DFT results

At the DFT (r2SCAN) level, La2Pd15Au2 in R-3m shows a number of electrons in occupied 5d states per La atom of 1.8, a DOS-weighted average of E − EF over occupied La 5d states of -2.69 eV, a number of electrons in occupied 4f states per La atom of 0.2, a DOS-weighted average of E − EF over occupied La 4f states of -1.98 eV, a number of electrons in occupied 4d states per Pd atom of 9.3 and a DOS-weighted average of E − EF over occupied Pd 4d states of -2.52 eV.

According to DFT (r2SCAN), RbB3O5 in P212121 has a number of electrons in occupied 4p states per Rb atom of 6.0, a Rb 4p-band center vs. VBM (occupied states) of -8.40 eV, a number of electrons in occupied 2p states per B atom of 1.1, a B 2p-band center vs. VBM (occupied states) of -4.74 eV, a number of electrons in occupied 2p states per O atom of 4.9 and an O 2p-band center vs. VBM (occupied states) of -2.70 eV.